Computed values

| Compound | Symmetry | Case | Functional | Total magnetic moment per atom [μB/atom] |
|---|---|---|---|---|
| SmSeO<sub>3</sub>Cl(010) surface | Pnma | thickness t = 3.6 Å | HISS | 0.83 |
| NbPdZn<sub>2</sub> | - | (110) film, ≈8-Å-thick layer with the outermost Nb substituted by Ti, indices in the ordered crystal's lattice basis | DFT (PBEsol) | 0.12 |
| MnFe2Co8Ni | Cmm2 | (010) surface, 15.7 Å film | HSE06 hybrid DFT | 2.15 |
| K<sub>2</sub>IrBr<sub>6</sub>(001) surface | C2/m | thickness t = 17.8 Å | HSE06 hybrid DFT | 0.11 |